crystal  space group  method  result
CaFeGe  P4/nmm, no. 129  r²SCAN+rVV10  mass density 4.71 g/cm³; energy relative to competing phases 108 meV atom⁻¹; cohesive energy 4.14 eV/atom; total DOS at the Fermi energy 0.02 per eV per atom
Na2PtO3  C2/m  r2SCAN  calculated band gap 1.9 eV
LiMnAlF6  P312  r²SCAN+U  heat of formation -3.4 eV/atom
Na4SnSe4  P-421c, no. 114  r2SCAN  bulk modulus B0 22 GPa
GeVBr2Cl2  I212121, no. 24  r²SCAN+U  calculated band gap 2.4 eV
Y2ReIr3B4  C2  PBE  cell volume per atom 15 A^3/atom
Li4Si3O8  P-4, no. 81  r2SCAN  heat of formation -2.7 eV/atom
BaCd2ZnSe4  I-42m, no. 121  r²SCAN+rVV10  net spin moment 0.0 μB per atom
CuAl2-type Zr2Rh  -  the RPA on formation and cohesion (on PBEsol's orbitals)  cohesive energy in the random-phase approximation 6.35 eV/atom
NaRhIn2  Cmcm  r2SCAN  cell volume per atom 21 A^3/atom
Cs2BeMn2Se4  P42/mcm  r²SCAN+rVV10  maximum local magnetic moment 4.17 μB; volume magnetization μ0M 0.00 T; energy advantage of parallel spin alignment over the best alternative arrangement -109.4 meV per magnetic atom
La2MgBe2O6  R-3m, no. 166  r²SCAN+rVV10  cell volume per atom 11 A^3/atom
RhBi3  Pnma, no. 62  r2SCAN  cell volume per atom 28 A^3/atom
K4CaAs2  P-4m2  r2SCAN  mass density 2.63 g/cm³; energy relative to competing phases 222 meV atom⁻¹; cohesive energy 2.09 eV/atom
K2NaSbS3  Cc, no. 9  PBE  heat of formation -0.9 eV/atom
Ti2InB  P63/mmc  r2SCAN  bulk modulus B0 111 GPa